{"formula": "bcc Mo(110) / about 7 Å of melt-quenched MoO2 / bcc W(110) junction", "case": "the lowest in energy of 3 small samples, listed from the bottom up, strained by up to 0.3%, close-packed rows parallel", "xc": "RPBE", "remark": "the same calculation in r2SCAN missed its lab check; a learned potential made the glass; the film has reacted with the leads", "W_sep (rigid) at the weakest rigid cut [J/m²]": 1.52, "relaxed W_sep, weakest rigid-cut plane [J/m²]": 0.24, "W_sep (rigid), lower Mo to MoO2 [J/m²]": 5.41, "rigid W_sep between the MoO2 and the upper W [J/m²]": 8.19}
{"formula": "a-InGaZnO (In:Ga:Zn = 1:1:2)", "case": "Zn atom (bonded to 4 O; 3.85 Å from the defect) at interstitial H (charge -1; as H on metal; nearest metals Zn at 1.7 Å, Zn at 1.7 Å, Ga at 2.5 Å, Zn at 3.0 Å and Ga at 3.2 Å)", "xc": "LAK on r2SCAN geometries", "remark": "such values missed their lab check; a learned potential made the glass; usually not the lowest form at this charge", "C_Q (e²qQ/h) of ⁶⁷Zn [MHz]": -19.8}
{"formula": "HfO2 in the polar orthorhombic Pca2_1 phase", "case": "single-domain (111) epitaxial film at -3% in-plane biaxial strain, 1 ∥ long axis, 3 ∥ polarization defined relative to the fluorite phase", "xc": "r2SCAN meta-GGA", "remark": "not checked against measurements", "piezoelectric stress constant e33 [C/m2]": -1.83, "piezoelectric stress constant e31 [C/m2]": -1.24, "piezoelectric stress constant e32 [C/m2]": -1.61, "piezoelectric stress constant e15 [C/m2]": -0.13, "piezoelectric stress constant e24 [C/m2]": 0.75}
{"formula": "In-substituted polar orthorhombic ZrO2 with In on 6.25% of cation sites and 1.56% of the O sites vacant to compensate it", "case": "(001) thin film under +2% biaxial strain, one quasirandom Zr30In2O63 supercell", "xc": "r2SCAN+rVV10", "remark": "not checked against measurements", "computed energy band gap (counting any defect levels) [eV]": 3.81}
{"formula": "tetragonal barium palladium germanide (BaPdGe3)", "sg": "I4mm, No. 107", "case": "geometry optimized at the r²SCAN level", "xc": "LAK + Boltzmann transport with a constant mean free path", "remark": "not checked against measurements", "relative resistivity change in a transverse magnetic field (orbital effect, averaged over three axes, B times mean free path of 100 T nm) [%]": 1.4, "relative resistivity change in a transverse magnetic field (orbital effect, averaged over three axes, B times mean free path of 1000 T nm) [%]": 41, "longitudinal Lorentz-force magnetoresistance Δρ/ρ_0 (three-axis mean, B × mean free path = 100 T nm) [%]": 0.71, "longitudinal Lorentz-force magnetoresistance Δρ/ρ_0 (three-axis mean, B × mean free path = 1000 T nm) [%]": 15}
{"formula": "ZnO (wurtzite), Li content 16.7% and Sc content 16.7% of cation sites", "case": "0 GPa, Zn32Li8Sc8O48 quasirandom supercell, single configuration", "xc": "HSE06 hybrid DFT", "remark": "not checked against measurements", "longitudinal bulk acoustic wave velocity along the c axis, open circuit [km/s]": 5.67}
{"formula": "wurtzite gallium mononitride", "sg": "P63mc, No. 186", "case": "Be_Ga, net charge -1 e", "xc": "r2SCAN meta-GGA", "off-center displacement of Be [Å]": 0.01}
{"formula": "monoclinic InGaZnO4 (indium gallium zinc oxide)", "sg": "P2/m, No. 10", "case": "(Hf_In–V_In) defect complex, Ga and Zn ordered in rows, charge -1, spin 1/2, on the In site with 6 O at a mean 2.19 Å and the In site with 6 O at a mean 2.19 Å, about C1 symmetry, nucleus: In with 6 O at 2.14 to 2.22 Å, 5.07 Å from the atom with the most spin", "xc": "PBEsol on HSE06 geometries", "remark": "the sign means little, as η is near 1", "C_Q(¹¹⁵In) [MHz]": 150}
{"formula": "unsupported 8-cation-layer (110) slab cleaved from ferroelectric o-Hf0.5Zr0.5O2 (Pca21)", "case": "P_s along c, interleaved Hf and Zr atomic layers, double-sided H2O adsorption, 5 per side per 37 Å² cell", "xc": "r2SCAN on r2SCAN+rVV10 geometries", "remark": "the same calculation in r2SCAN+rVV10 missed its lab check", "γ_surf (mean of both faces, relative to the crystal and free H2O at 0 K) [J/m²]": -0.91, "energy of adsorption on the initially bare film, per H2O (negative when energetically favoured) [eV]": -1.209}
{"formula": "decomposition of adsorbed CNH to adsorbed NH and adsorbed atomic carbon over the Si-terminated (021) surface of C49-phase TiSi2 (lattice constants a < c < b)", "xc": "RPBE//rev-vdW-DF2", "remark": "not checked against measurements", "energy change of the surface reaction, each species adsorbed on its own [eV]": -1.21}
{"formula": "the reaction CH2CH* → CH2C* + H* on Co(0001)", "xc": "r2SCAN+rVV10//rev-vdW-DF2", "remark": "not checked against measurements", "energy change of the surface reaction, each species adsorbed on its own [eV]": -0.21}
{"formula": "hexagonal lanthanum copper silicide (LaCuSi)", "sg": "P63/mmc, No. 194", "case": "geometry optimized at the r²SCAN level", "xc": "PBEsol + Boltzmann transport with a constant relaxation time", "remark": "the same calculation in r2SCAN missed its lab check on Hall coefficients for a constant mean free path; the mean Hall coefficient's sign depends on the scattering that is assumed; so anisotropic that a polycrystal's value can lie far from the mean", "low-field ordinary Hall constant at 295 K for a field applied along the a direction (positive if hole-like) [×10⁻¹⁰ m³/C]": 5.46, "ordinary weak-field Hall coefficient at 295 K with the field along the c axis (negative for electron-like carriers) [×10⁻¹⁰ m³/C]": 15.6, "directional mean of the ordinary Hall coefficient for ω_cτ ≪ 1 at 295 K (R_H < 0 for electrons) [×10⁻¹⁰ m³/C]": 8.83}
{"formula": "Si–O bond cleavage in SiH(OH)2–OSiH3 (HSQ cluster model) by H3PO4 in aqueous solution", "case": "explicit solvation by 3 further H2O, 1 mol dm⁻³ etchant, by an associative mechanism", "xc": "ωB97M-V/C-PCM//B3LYP-D4", "remark": "this method missed its lab check; the change with temperature is unreliable", "base-10 logarithm of the per-bond Eyring rate in s⁻¹ at 80 °C and an etchant concentration of 1 mol L⁻¹": 1.0, "base-10 logarithm of the per-bond Eyring rate in s⁻¹ at 160 °C and an etchant concentration of 1 mol L⁻¹": 1.2}
{"formula": "amorphous SiO2 with 4.1 Si-CH3 per nm²", "case": "F atom (bonded to C of the surface) of reacted F2 (split into F (on Si) and CH3F (with CH3 from the slab, with no bond to the surface)), coverage 0.69 per nm²", "xc": "PBEsol ΔSCF on r2SCAN+rVV10 geometries", "remark": "its lab check passed, but had no case like this; one small patch, and a learned potential made the glass; other products may be lower", "F 1s core ionization energy (relative to the vacuum level of the surface with no adsorbate, calibrated using one experimental peak) [eV]": 691.05}
{"formula": "initially bare Ag(111), after adsorbing 1.2 Cl per nm²", "case": "0.86 nm² cell", "xc": "r2SCAN+rVV10", "remark": "from a provisional projection", "average Cl-Ag ICOHP for added Cl at an fcc hollow site bonded to 3 Ag [eV]": -0.89, "mean ICOBI per Cl–Ag bond for Cl adsorbed in an fcc hollow and coordinated to 3 Ag": 0.14}
{"formula": "rearranged form of amorphous Si3N4 with NH2 and NH", "case": "one impact of a neutral 15 eV Ar atom, incident along the normal, aimed at a point 0.1 Å from the middle of the widest gap between the top atoms, on a line that passes 1.87 Å from H 2.1 Å below the top and 0.54 Å from N 3.1 Å below the top, slab at 0 K, at the moment of the greatest force on the projectile", "xc": "PBEsol on r2SCAN geometries", "remark": "not checked against measurements; one trajectory, not a mean; a learned potential made the glass", "system potential energy measured from that of the unperturbed target and the free projectile [eV]": 5.70}
{"formula": "the gas-phase dissociative ionization e⁻ + 1-C4F8 → CF2CFCF2CF2 + F⁺ + 2 e⁻", "case": "parent molecule: octafluoro-1-butene", "xc": "PBE0-D3(BJ)//ωB97X-D3(BJ)", "thermodynamic threshold (T = 0 K) [eV]": 22.60}
{"formula": "initially bare Si(100), with buckled dimers (p(2×2)), after adsorbing 16.9 F per nm²", "case": "reaction HF(g) → F(surface) + 1/2 H2(g), 1.18 nm² cell", "xc": "HSE06//r2SCAN+rVV10", "remark": "r2SCAN+rVV10 missed its lab check on metals; a rebuilt layer, which a real surface needn't reach", "mean reaction energy between zero coverage and this coverage [eV]": -1.44}
{"formula": "a-InGaZnO (In:Ga:Zn = 1:2:1)", "case": "O atom (bonded to 1 In, 2 Ga and 1 Zn; 3.17 Å from the defect) at interstitial H (charge -1; as a hydroxyl; nearest metals Zn at 2.3 Å, Ga at 2.4 Å, Zn at 2.9 Å, In at 2.9 Å and Ga at 3.0 Å)", "xc": "r2SCAN meta-GGA", "remark": "not checked against measurements; a learned potential made the glass; metals trap two of the electrons, and in HSE06 such forms are almost never as stable as charge +1; includes a lasting rearrangement of the glass; without the cell's charged background, about 0.2 eV higher per unit of positive charge; with the core hole its sign may differ", "initial-state O 1s core-level binding energy shift relative to the O average in the defect-free film [eV]": -0.20, "defect-induced initial-state shift in the O 1s binding energy of the same atom [eV]": -0.20}
{"formula": "Ta(NH2)Cl* → Ta(NH)Cl* + H* on the N-terminated ε-TaN(10-11) surface", "xc": "r2SCAN+rVV10//rev-vdW-DF2", "remark": "this method puts whole depositions too far uphill", "energy change of the surface reaction, each species adsorbed on its own [eV]": -1.07}
{"formula": "a-InGaO (In:Ga = 1:1)", "case": "Ga atom (bonded to 4 O at 1.81 to 1.89 Å), quenched structure 3, no defects", "xc": "r2SCAN with semicore states", "remark": "such values missed their lab check; a learned potential made the glass", "C_Q(⁷¹Ga) [MHz]": -23.6}
{"formula": "cubic BN (boron nitride)", "sg": "F-43m, No. 216", "case": "(110) antiphase boundary, after in-plane rigid-body translation from the ideal structure, repeat period 30 Å", "xc": "r2SCAN meta-GGA", "remark": "not checked against measurements", "computed narrowing of the energy gap E_g [eV]": 1.309, "VBM shift relative to the perfect crystal [eV]": 1.251, "CBM shift relative to the perfect crystal [eV]": -0.059}
{"formula": "SiC (4H polytype, (0001) surface, one OH bound to each top Si)", "case": "reaction O-H* + MoCl5 → O-MoCl4* + HCl, in-plane cell area 0.98 nm²", "xc": "r2SCAN+rVV10", "remark": "on the hexagonally stacked one of this polytype's two terraces", "partial charge of the reacting Mo atom at the transition state from Bader analysis [e]": 2.21, "partial charge of the reacting Cl atom at the transition state from Bader analysis [e]": -0.54}
{"formula": "CCHCHCC(a) → CHCC(a) + CHC(a), CoAl(110), Al/Co termination", "xc": "optB88-vdW//rev-vdW-DF2", "remark": "the same calculation in rev-vdW-DF2 missed its lab check", "activation barrier relative to the adsorbed reactant [eV]": 1.71}